[DFT-r2SCAN] RbZn2BO3Cl2 in R32, No. 155: lowest ω_opt(Γ) (< 0 if imaginary) = 38.08 1/cm, mean electronic dielectric constant ε∞ = 2.392, orientationally averaged refractive index in the long-wavelength limit = 1.547, ne − no = -0.004
[DFT (LDA)] La2PSb in P4/mmm, No. 123, in the La2AsSb lattice: lowest ω_opt(Γ) (< 0 if imaginary) = 66.01 1/cm